DFT results

[r²SCAN] Ba2Cu2US5 in #12: electron effective mass for density of states calculations = 4.5 m_e, NC (300 K) = 2.4e+20 cm^-3, separation between the lowest conduction band and the next one of the same spin = 0.08 eV, energy of the opposite-spin conduction band minimum above the CBM = 0.33 eV, hole mass = 2.1 m_e, effective hole mass for density of states calculations = 2.5 m_e